Computed values

Within HSE06, CeSeCl [P2_1/c, no. 14] is found to have a theoretical band gap of 3.18 eV.